reaction 2 RuCl4(g) + 3 SiHCl3(g) + 7 H2(g) → Ru2Si3(s) + 17 HCl(g) by ωB97M(2) with measured sublimation enthalpies and rev-vdW-DF2's formation energy of the solid (remark: the same calculation in ωB97M-V missed its lab check) -> enthalpy of reaction at 298 K -1.66 eV
tin–mercury neutral-atom pair in isolation, lowest-energy electronic solution found, head-on encounter, energy as E_CM by scalar-relativistic Hartree-Fock (remark: not checked against measurements) -> distance of closest approach at 1000 eV 0.770 Å, distance of closest approach at 3000 eV 0.565 Å